DFT results

rhombohedral Pb3MgSe2Te2 in R-3m, no. 166, neutral V_Pb center (next to 6 Te), 32-atom cell, from the pure elements by r²SCAN (remark: doubtful: it includes the strain energy of another functional's geometry) => ΔEf 1.72 eV
orthorhombic ordered Ga0.5Al0.5As in C222, no. 21, neutral Cu_i center, 24-atom cell, from the pure elements by r²SCAN+D3(BJ) (remark: doubtful: it includes the strain energy of another functional's geometry) => ΔEf 1.93 eV
cubic perovskite SrTaO3 in Pm-3m, no. 221, neutral V_Ta center, 40-atom cell, from the pure elements by PET-OMat-S (machine-learned potential) => ΔEf -0.12 eV
Al4SeS3 in P3m1, neutral S vacancy (site 2 of 3), 32-atom cell, from the pure elements by DFT-LDA (remark: doubtful: it includes the strain energy of another functional's geometry) => ΔEf 4.05 eV
NbMoSSe3 in P3m1, neutral Nb vacancy, 24-atom cell, from the pure elements by PBE+D3(BJ) => ΔEf 4.81 eV
Sr2PdO3 in Immm, neutral Pd interstitial, 30-atom cell, from the pure elements by optB86b-vdW (remark: doubtful: it includes the strain energy of another functional's geometry) => ΔEf 3.42 eV
CdSbS2Br in C2/m, neutral Sb vacancy, 30-atom cell, from the pure elements by SevenNet-0 (machine-learned potential) => ΔEf 2.38 eV
BSb, neutral Sb vacancy in a sheet, 32-atom cell, B-rich by MACE-MPA-0 (machine-learned potential) => ΔEf 2.55 eV
hexagonal MoAl5 in P6322, no. 182, neutral V_Al center (site 2 of 3), 48-atom cell, Mo-rich by GGA-PBEsol (remark: doubtful) => ΔEf 1.71 eV
V2AlC MAX phase in P63/mmc, neutral C vacancy, 32-atom cell, from the pure elements by r²SCAN => ΔEf 2.62 eV
PtPdSi in I-4m2, neutral Pd-on-Pt antisite, 24-atom cell, from the pure elements by WC (remark: doubtful: it includes the strain energy of another functional's geometry) => ΔEf 0.16 eV
trigonal TaWS3Se in P3m1, no. 156, neutral V_W center, 24-atom cell, from the pure elements by r²SCAN (remark: doubtful: it includes the strain energy of another functional's geometry) => ΔEf 5.26 eV
tetragonal ordered Ge2.5Si0.5N4 in I-4, no. 82, neutral V_Ge center (site 1 of 2), 28-atom cell, from the pure elements by PET-OMat-S (machine-learned potential) => ΔEf 7.65 eV
orthorhombic ordered PbS0.25Se0.25Te0.5 in Pmm2, no. 25, neutral V_Pb center (site 3 of 4), 32-atom cell, from the pure elements by r²SCAN => ΔEf 2.40 eV
cubic molybdenum(VI) oxide, neutral Cu_i center, 32-atom cell, O-rich by r²SCAN => ΔEf -0.03 eV
cubic Bi13O20 in I23, no. 197, neutral V_O center (3-fold site), 33-atom cell, Bi-rich by GGA-PBE => ΔEf 0.46 eV
rock-salt magnesium oxide, neutral H_i center, 32-atom cell, Mg-rich by WC (remark: doubtful: it includes the strain energy of another functional's geometry) => ΔEf 3.58 eV
triclinic Ga6As5Sb in P1, no. 1, neutral Sb_As center (site 3 of 5), 24-atom cell, from the pure elements by SevenNet-l3i5 (machine-learned potential) => ΔEf 0.54 eV
orthorhombic ordered AlP0.75Sb0.25 in Amm2, no. 38, neutral V_P center (site 1 of 2), 32-atom cell, from the pure elements by revPBE+D3(BJ) (remark: doubtful: it includes the strain energy of another functional's geometry) => ΔEf 3.48 eV
YScInN3 in P3m1, neutral Sc-on-In antisite, 24-atom cell, from the pure elements by PET-OMat-S (machine-learned potential) => ΔEf -4.23 eV
rhombohedral ordered Ga0.4Al0.6Sb in R3m, no. 160, neutral Sb_Ga center (site 1 of 2), 30-atom cell, from the pure elements by SevenNet-0 (machine-learned potential) => ΔEf 0.90 eV
MgZnAl4O8 in Cm, neutral O vacancy (site 4 of 8), 28-atom cell, from the pure elements by GGA-PBEsol (remark: doubtful: it includes the strain energy of another functional's geometry) => ΔEf 4.19 eV
normal spinel magnesium indium oxide, neutral V_O center, 28-atom cell, from the pure elements by MACE-MPA-0 (machine-learned potential) => ΔEf 5.13 eV
rhombohedral Bi2FeAlO6 in R3, no. 146, neutral F_i center, 30-atom cell, from the pure elements by GGA-PBE => ΔEf 0.23 eV
monoclinic ordered In0.5Al0.5N in Cm, no. 8, neutral H_i center, under +1% of biaxial strain in the (10-10) plane (on the ordered crystal's own axes), 32-atom cell, from the pure elements by LAK (remark: doubtful: it includes the strain energy of another functional's geometry) => ΔEf 2.02 eV
tetragonal ordered Hf0.5Zr0.5O2 in P-4m2, no. 115, neutral Zr_i center, 24-atom cell, from the pure elements by MACE-MPA-0 (machine-learned potential) => ΔEf 4.85 eV
Ge2Si3 in C2/m, neutral Si vacancy (site 2 of 3), 30-atom cell, Si-rich by MACE-MPA-0 (machine-learned potential) => ΔEf 1.63 eV
monoclinic GeSi2N4 in Pm, no. 6, neutral Ge_i center, 42-atom cell, from the pure elements by GGA-PBEsol => ΔEf 5.01 eV
tetragonal Hf5CN4 in I4/m, no. 87, neutral V_Hf center (next to 2 C and 4 N), 30-atom cell, from the pure elements by GGA-PBE => ΔEf 3.14 eV
dhcp aluminum, neutral Al_i center, 48-atom cell, from the pure elements by CHGNet 0.3.0 (machine-learned potential) => ΔEf 1.06 eV
monoclinic ordered Mg0.375Zn0.625S in Pm, no. 6, neutral V_S center (site 6 of 8), 32-atom cell, from the pure elements by PET-OMat-S (machine-learned potential) => ΔEf 3.77 eV
trigonal InBSbAs in P3m1, no. 156, neutral As_Sb center, 36-atom cell, from the pure elements by GGA-PBE => ΔEf 0.19 eV